r2SCAN+rVV10 predicts that the interface between CuZn(110) and AlF$_{3}$(11−20) (rhombohedral trifluoride type) (remark: this method failed a lab check: a work of adhesion's change between two substrates) has a separation work of 0.28 J/m^2, a work of adhesion W$_{ad}$ (at most 2γ_metal) of 0.28 J/m^2 and a Young's contact angle of 146 °.

r2SCAN+rVV10 with HSE06 band edges predicts that a cubic Ca$_{3}$PN(110)/cubic CdS(110) junction has a valence band offset of Ca$_{3}$PN with respect to CdS of 1.59 eV and a conduction band offset of Ca$_{3}$PN with respect to CdS of 1.10 eV.

r2SCAN+rVV10 with HSE06 band edges predicts that the hexagonal Hf(10-10)/cubic BaSe(100) interface (remark: this method failed a lab check: a barrier's change between two metals on one substrate) has an n-type Schottky barrier height of 0.10 eV and a p-type Schottky barrier height of 2.57 eV.

r2SCAN+rVV10 gives Fd-3m MgCu2(110) on Pnma Sb2Se3(100) a shortest distance across the interface of 2.36 Å and a dipole-induced potential shift at the interface of -0.50 eV.